formula; space group; system; theory; remark; specific surface energy [J/m^2]
ScTiGe4; Amm2; (104) surface; DFT-r2SCAN; -; 1.2
LaWBO6; P21; (102) surface; DFT-r2SCAN; -; 0.8
Sc4C5; Pbam; (120) surface; DFT-r2SCAN; -; 1.6
Bi6FeNb3O18; P1; (001) surface; DFT-r2SCAN; may be polar; 0.7
PbS2; Fd-3m; (211) surface; DFT-r2SCAN; may be polar; 0.1
H3O2; C2/c; (010) surface; r²SCAN+rVV10; -; 0.3
KCuO; I4/mmm; (110) surface; DFT-r2SCAN; -; 0.3
CsNa2P; Pmmn; (011) surface; DFT-r2SCAN; -; 0.2
Ca2FeCrO5; Pnma; (100) surface; r²SCAN+U; -; 1.3
Li2Tl2GeTe4; Fmm2; (010) surface, another cut; DFT-r2SCAN; may be polar; 0.4
La5Ni2Cu5; C2/m; (310) surface, no spin; DFT-r2SCAN; -; 0.9
TlAgCd2Se4; Cm; (31-3) surface; r²SCAN+rVV10; -; 0.4